N12 run on Cu2AgAlNi12 (P-1) (remark: doubtful: it includes the strain energy of another functional's geometry) finished: ΔE_mix vs. C2/m Ni6AgCu and C2/m Ni6AlCu = 1.512 meV atom⁻¹